bare Co(0001), surface Co atom (bonded to 9 Co, and to O and C of the adsorbate; level with the adsorbate-free surface's top heavy atom; one of 2 alike) beside the adsorbed product of the step Mo(CO)6 → Mo(CO)5* + CO*, coverage 1.19 per nm² by r²SCAN+rVV10 (remark: the product may have lower forms) -> minimum bond distance r_min(Co–Co) 2.40 angstrom, longest Co–Co bond length 2.53 angstrom, interatomic distance of the Co-O bond (substrate to adsorbate) 2.07 angstrom, interatomic distance of the Co-C bond (substrate to adsorbate) 2.15 angstrom
compacted amorphous SiO2, reaction Si-O + H2 → Si-H + H-O of one molecule with one Si-O bond, transition state for attack on a representative 1.61 Å Si–O bond, attacked Si coordinated by 4 O, leaving O by 2 Si at 142° to that bond by r²SCAN+rVV10 (remark: the glass is a bond-switching model) -> imaginary frequency (rest of the glass fixed) 676 cm-1, leaving-group distance d(Si–O_lg) at the attacked Si 1.85 angstrom, Si–H distance (attacked atom to the molecule's attacking atom) 1.63 angstrom, d(H_attacking–H_transferred) 1.23 angstrom, distance d(O–H) between the leaving and transferred atoms 1.08 angstrom